DFT results

PET-OMat-S (machine-learned potential) predicts that TiAlBr6 (R-3) has a ΔE_f of -1.18 eV per atom.
r2SCAN gives YGaBr6 (Fm-3m) a ΔE_f of -1.42 eV per atom.
HSE06 gives Mg2AsN3 (Cmc21) (remark: doubtful: two programs disagree under PBEsol) a ΔE_f of -0.59 eV per atom.
MACE-MPA-0 (machine-learned potential) gives Ga2AlN3 (Cm) (44% unlike-species pairs, Cm ordering) a ΔE_f of -0.84 eV per atom.
PBEsol gives Ba2Zn2Se3S (C2/m) a ΔE_f of -1.28 eV per atom.
BLYP predicts that LuNi6Se8 (Fm-3m) (remark: doubtful: it includes the strain energy of another functional's geometry) has a ΔE_f of -0.33 eV per atom.
PBEsol predicts that Y3Te2S2 (C2/m) has a ΔE_f of -1.75 eV per atom.
MACE-MPA-0 (machine-learned potential) gives Cs2CdTiO4 (I-4) a ΔE_f of -2.16 eV per atom.
PBEsol+SOC predicts that Pb3Be2S5 (I4/mmm) (remark: doubtful: it includes the strain energy of another functional's geometry) has a ΔE_f of -0.33 eV per atom.
PET-OMat-S (machine-learned potential) predicts that nickel germanide (C2/m) has a ΔE_f of -0.19 eV per atom.
MACE-MPA-0 (machine-learned potential) predicts that Eu4Sb2O (I4/mmm) has a ΔE_f of -1.64 eV per atom.
LDA predicts that Pt2AgCu3Al2 (R3m) (remark: doubtful: it includes the strain energy of another functional's geometry) has a ΔE_f of -0.41 eV per atom.
SevenNet-l3i5 (machine-learned potential) predicts that Au7Co (Fm-3m) (remark: not the ground state) has a ΔE_f of 0.14 eV per atom.
LDA gives Cu3InS6 (Cmmm) (remark: doubtful: it includes the strain energy of another functional's geometry) a ΔE_f of -0.19 eV per atom.
MACE-MPA-0 (machine-learned potential) gives Ti2Nb2CrN5 (R3m) a ΔE_f of -1.18 eV per atom.
r2SCAN gives Ti4AlSnC2 (P-6m2) a ΔE_f of -0.82 eV per atom.
optPBE-vdW predicts that SmFe2C2 (I4/mmm) has a ΔE_f of -0.27 eV per atom.
HSE06+D3(BJ) gives SnTaSTe3 (P3m1) a ΔE_f of -0.33 eV per atom.
PET-OMat-S (machine-learned potential) predicts that MnFe2Co4Pt2 (P3m1) has a ΔE_f of 0.03 eV per atom.
PBEsol gives Bi2SO6 (Cmce) a ΔE_f of -1.03 eV per atom.
AM05 gives HfNb2Si3Ge3 (C2) (remark: doubtful: it includes the strain energy of another functional's geometry) a ΔE_f of -0.57 eV per atom.
mBEEF predicts that C7H5NO5 (P-1) (remark: doubtful: it includes the strain energy of another functional's geometry) has a ΔE_f of -0.46 eV per atom.
PBEsol gives TiMoP2 (P6_3/mmc) a ΔE_f of -1.01 eV per atom.
HSE06 predicts that TiV4W (F-43m) has a ΔE_f of -0.05 eV per atom.
RPA@r2SCAN predicts that PtAs2O2 (R-3m) has a ΔE_f of -0.10 eV per atom.
LDA gives Au8In3Sn (R3m) a ΔE_f of -0.02 eV per atom.
PET-OMAD-S+D3(BJ) (machine-learned potential) predicts that Be3ZnTe3S (Imm2) (42% unlike-species pairs, Cm ordering) has a ΔE_f of -0.42 eV per atom.
SevenNet-0 (machine-learned potential) gives Sn2TeO5 (P-42_1c) a ΔE_f of -1.12 eV per atom.
r2SCAN predicts that Ca8Ni3Pb (Pm) has a ΔE_f of -0.14 eV per atom.
r2SCAN gives MgMn2Sn2O5 (Cm) (remark: not the ground state; doubtful: it includes the strain energy of another functional's geometry) a ΔE_f of -1.75 eV per atom.
mBEEF predicts that Ca3ScPt4 (P4/mmm) (remark: doubtful: it includes the strain energy of another functional's geometry) has a ΔE_f of -0.96 eV per atom.
HSE06 predicts that CoAg4Cu3 (Pm) (remark: doubtful: it includes the strain energy of another functional's geometry) has a ΔE_f of 0.17 eV per atom.